First-principles data

With r2SCAN, we obtain for Al2GaSiSr (P-3m1, trigonal) ([1-100] axis strained uniaxially by +1%) a mean atomic volume of 23.3 Å^3/atom.